DFT results

NbWMo₂Ru₂Al₂ (space group No. 115)
functional: SCAN
density of states N(E) averaged over approximately E_F ± 0.4 eV: 0.823 states/eV per atom